Within AMSET (on r2SCAN's bands), BiCuP2Se6 (space group R-3) is found to have a mobility of electrons in the cell of 73.3 cm²/(V s) and a mobility of holes in the cell of 4.7 cm²/(V s).